Calculated properties

Q: What does RPBE//r2SCAN+rVV10 give for the etch step (*Si)2(*SiBr)SiBr + HCl(g) → (*Si)2SiBrCl + *SiHBr (HCl breaking the Si-Si dimer bond) on bromine-passivated Si(100)-2×1 surface with one bromine atom on each dimer atom (supercell cross-section 1.18 nm²) (remark: r2SCAN+rVV10 missed its lab check on barriers)?
A: The Ea (from the adsorbed state) is 2.71 eV, the E(TS) − E(separated reactants) is 2.74 eV, the Ea,rev is 1.35 eV and the overall activation energy (maximum energy increase from any state to any subsequent state) is 2.74 eV.

Task: estimate the HSE06-D3(BJ)//r2SCAN+rVV10 with a CCSD(T) cluster correction result for the etch step (*O)2SiF2 + ClF3(g) → (*O)SiF3 + *OClF2 (ClF3 breaking the Si-O back bond; once the site has reacted with 1 HF) on α-cristobalite SiO₂(101) surface with a coverage of 4.9 F/nm² (supercell cross-section 1.63 nm²) (remark: r2SCAN+rVV10 missed its lab check on barriers; a lower path may exist).
Answer: Ea (from the adsorbed state) 0.93 eV, E(TS) − E(separated reactants) 0.65 eV and overall activation energy (maximum energy increase from any state to any subsequent state) 1.07 eV